Computed values

| Crystal | Symmetry | System | Theory | Remark | Result |
|---|---|---|---|---|---|
| TiVAl<sub>2</sub> | - | (100) thin film, ~8 Å thick ({110} of the parent tetragonal lattice) | TM | - | DOS within ~0.2 eV of E<sub>F</sub> 0.700 states/eV per atom |
| CoAu<sub>5</sub>(110) surface | P4/mmm | 8.1 Å thick film | DFT (PBEsol) | - | DOS within ~0.2 eV of E<sub>F</sub> 0.764 states/eV per atom; highest spin magnetic moment among all atomic sites 1.959 μB |
| Cu<sub>3</sub>Ge(0001) surface | P6<sub>3</sub>/mmc | 12.5 Å thick film | hybrid DFT (HSE06) | - | DOS within ~0.2 eV of E<sub>F</sub> 0.234 states/eV per atom |
| ScZrBi(100) surface | P4/nmm | 10.6 Å thick film | DFT (PBEsol) | - | DOS within ~0.2 eV of E<sub>F</sub> 1.162 states/eV per atom |
| Pt<sub>5</sub>Ni<sub>4</sub> | C2/m | - | r2SCAN+rVV10 | - | DOS within ~0.2 eV of E<sub>F</sub> 1.055 states/eV per atom; spin polarization near the Fermi level -64.34 %; highest spin magnetic moment among all atomic sites 0.968 μB |
| AgCuSn | F-43m | (110) surface, 6.4 Å film | hybrid DFT (HSE06) | doubtful | DOS within ~0.2 eV of E<sub>F</sub> 0.380 states/eV per atom |
| YPtPdIn | - | (110) thin film, slab thickness of about 12 Å | DFT (r2SCAN) | - | DOS within ~0.2 eV of E<sub>F</sub> 0.500 states/eV per atom |
| RhNbSe2Te2 | Pm | sheet, 2 layers | r2SCAN+D3(BJ) | - | DOS within ~0.2 eV of E<sub>F</sub> 0.123 states/eV per atom |
| TaMo<sub>3</sub>(100) surface | P4/nmm | 9.5 Å thick film | DFT (r2SCAN) | - | DOS within ~0.2 eV of E<sub>F</sub> 0.867 states/eV per atom |
| AgSnMnTe3 | - | (001) film, about 9 Å thick (on the ordered crystal's own axes) | MS-B86bl | - | DOS within ~0.2 eV of E<sub>F</sub> 0.227 states/eV per atom; spin polarization near the Fermi level 92.10 %; highest spin magnetic moment among all atomic sites 3.982 μB |
| Ca<sub>3</sub>Ga<sub>4</sub>Al<sub>2</sub>(010) surface | C2/m | 6.6 Å thick film | HSEsol | - | DOS within ~0.2 eV of E<sub>F</sub> 0.358 states/eV per atom |
| TaNb2C3 | P4/nmm | (100) surface, 9.4 Å film | r2SCAN+SOC | - | DOS within ~0.2 eV of E<sub>F</sub> 0.308 states/eV per atom |
| Mg<sub>2</sub>Ge(10-10) surface | P-62m | 12.3 Å thick film | DFT (r2SCAN) | - | DOS within ~0.2 eV of E<sub>F</sub> 0.218 states/eV per atom |
| HfTaTi<sub>2</sub>Se<sub>8</sub> | Cm | 2D sheet, 2-layer stack | HSE12s | - | DOS within ~0.2 eV of E<sub>F</sub> 0.280 states/eV per atom |
| BaSrIn | - | (110) film, about 14 Å thick, with Ca for the outermost Ba | hybrid DFT (HSE06) | - | DOS within ~0.2 eV of E<sub>F</sub> 1.123 states/eV per atom |
| MoCu4 | I4/mmm | (110) surface, 3.6 Å film | DFT (r2SCAN) | - | DOS within ~0.2 eV of E<sub>F</sub> 0.341 states/eV per atom |
| Hf<sub>2</sub>CSe MAX phase | - | - | r2SCAN+SOC | - | DOS within ~0.2 eV of E<sub>F</sub> 0.168 states/eV per atom |
| Ca2In3 | Fdd2 | (100) surface, 10.8 Å film | DFT (r2SCAN) | - | DOS within ~0.2 eV of E<sub>F</sub> 0.604 states/eV per atom |
| Au<sub>3</sub>Ag<sub>8</sub> | - | (100) thin film, around 9 Å thick, {510} surface in the parent cubic setting, substitutional Zn on the outermost Ag sites | DFT (LDA) | - | DOS within ~0.2 eV of E<sub>F</sub> 0.277 states/eV per atom |
| IrB | P4/nmm | (100) surface, 17.1 Å film | DFT (PBEsol) | - | DOS within ~0.2 eV of E<sub>F</sub> 0.376 states/eV per atom |
| BaCo2Ga5 | Immm | (010) surface, 6.9 Å film | N12 | doubtful | DOS within ~0.2 eV of E<sub>F</sub> 0.576 states/eV per atom |
| SrLaAgIn | F-43m | - | DFT (PBEsol) | - | DOS within ~0.2 eV of E<sub>F</sub> 0.741 states/eV per atom; average band velocity magnitude at E<sub>F</sub> 4.049 10⁵ m/s; shear modulus (VRH average) 17.88 GPa; VRH-averaged elastic modulus E 47.28 GPa; C11 57.08 GPa; C12 38.03 GPa |
| LaZnSi(11-20) surface | P6<sub>3</sub>/mmc | 4.2 Å thick film | BLYP | - | DOS within ~0.2 eV of E<sub>F</sub> 0.964 states/eV per atom |
| BaRh<sub>2</sub>In(10-10) surface | R-3m | 8.0 Å thick film | HISS | - | DOS within ~0.2 eV of E<sub>F</sub> 0.310 states/eV per atom |